Computed values

| formula | space group | theory | remark | result |
|---|---|---|---|---|
| Mg2SeI2 | No. 164 | r2SCAN | - | hole conductivity effective mass (directional harmonic mean) 0.553 m_e |
| SrGe2As2 | R-3m | MGGAC | doubtful: the gap is so narrow that the bands may be inverted | hole conductivity effective mass (directional harmonic mean) 0.273 m_e |
| Sr3CaGe2S8 | C2 | LMBJ | - | hole conductivity effective mass (directional harmonic mean) 1.136 m_e |
| ScAl2In3N6 | No. 157 | MS2 | - | hole conductivity effective mass (directional harmonic mean) 0.525 m_e; E_mix (ref. AlInN2 and ScInN2, both P3m1) -12.26 meV per atom |
| Ga2AlN2P | No. 44 | r2SCAN | - | hole conductivity effective mass (directional harmonic mean) 0.441 m_e |
| MgCu2SiSe3Te | No. 8 | HSE06 | - | hole conductivity effective mass (directional harmonic mean) 0.425 m_e |
| Mg2PtS4 | No. 74 | v2-sregTM | doubtful: the gap is so narrow that the bands may be inverted | hole conductivity effective mass (directional harmonic mean) 0.858 m_e |
| PoSbBr | P3m1 | r2SCAN+D3(BJ) | - | hole conductivity effective mass (directional harmonic mean) 0.202 m_e |
| AgAlSeS | No. 24 | PBEsol | doubtful | hole conductivity effective mass (directional harmonic mean) 0.539 m_e |
| Zn2PbMnO6 | No. 146 | HLE16 | doubtful | hole conductivity effective mass (directional harmonic mean) 3.986 m_e |
| Ba2LaAcO4I2 | No. 38 | optPBE-vdW | doubtful | hole conductivity effective mass (directional harmonic mean) 2.233 m_e |
| In2Sb4S8ClF | No. 8 | SOGGA11 | - | hole conductivity effective mass (directional harmonic mean) 1.119 m_e |
| KTlI2 | C2/m | HSE06 | - | hole conductivity effective mass (directional harmonic mean) 1.113 m_e |
| ordered Cs0.5Rb0.5InO | No. 8 | PBEsol | - | hole conductivity effective mass (directional harmonic mean) 1.042 m_e; Hill-averaged shear modulus GH 13.85 GPa; E_Hill 34.73 GPa; Hill-averaged Poisson ratio 0.254; aggregate compressional wave velocity VP 2.848 km/s |
| KScTi2O6 | No. 15 | WC | - | hole conductivity effective mass (directional harmonic mean) 2.886 m_e |
| ordered In0.25Ga0.75P0.5As0.5 | No. 8 | HSE06 | - | hole conductivity effective mass (directional harmonic mean) 0.233 m_e; E_mix (ref. In2PAs and Ga2PAs, both Pmc21) 23.94 meV per atom |